Computed values

Task: estimate the hybrid DFT (HSE06) result for the point defect Si_i in cubic ordered ZnSe0.25S0.75 in #215 (alloy with an ordered atomic arrangement) (remark: the guest may have taken a host atom's site).
Answer: nearest-neighbour distance dNN of Si (neighbour: S), charge +4 2.15 Å and nearest-neighbour distance dNN of Si (neighbour: S), charge -2 2.18 Å